Calculated properties

formula	system	theory	remark	result
OH⁻ attack on a SiF3-OSiH3 cluster representing SiO2 with Si–O bond rupture in aqueous medium	1 M etchant, 6 more waters treated explicitly, associative channel	r2SCAN-D4/SMD//B3LYP-D4	this method missed its lab check; no saddle was found, so a constrained structure stands in for it	G_rel of the Si–O bond-forming, H-transfer transition state TS1 (25 °C, zero at separated reactants) 27.1 kJ mol⁻¹
Si–Si bond cleavage in the silicon cluster model SiH(OH)2-SiH3 by OH⁻ in the presence of N(CH3)4⁺ in aqueous solution	microsolvated by 3 additional H2O, c(preassociated etchant) = 1 mol/L, associative path	ωB97M-V/SMD//B3LYP-D4	this method missed its lab check; no saddle was found, so a constrained structure stands in for it	Gibbs free energy of the first transition state (Si-O bond formation) relative to the separated reactants at 25 °C 24.8 kJ mol⁻¹
F⁻-assisted aqueous H2O2 oxidation of Si-H in the Si(SiH3)2(OH)-H model cluster of silicon	3 additional explicit water molecules, 1 M preassociated etchant, stepwise oxidation	DLPNO-CCSD(T)/CBS//B3LYP-D4 plus ωB97M-V/SMD solvation	this method missed its lab check; in ωB97M-V/SMD it lies below a neighboring minimum, so is no barrier from that side	G_rel of the Si–O bond-forming, H-transfer transition state TS1 (25 °C, zero at separated reactants) 46.4 kJ mol⁻¹
the aqueous cleavage of the Si-H bond of SiH(SiH3)F-H (a cluster model of silicon) by OH⁻	3 further explicit waters, etchant at 1 mol/L, associative path	DLPNO-CCSD(T)/CBS//B3LYP-D4 plus ωB97M-V/SMD solvation	this method missed its lab check; no saddle was found, so a constrained structure stands in for it	G_rel of the Si–O bond-forming, H-transfer transition state TS1 (25 °C, zero at separated reactants) 31.6 kJ mol⁻¹; Gibbs free energy change ΔG on going from the separated reactants to the second TS (Si–H scission) at 25 °C 29.6 kJ mol⁻¹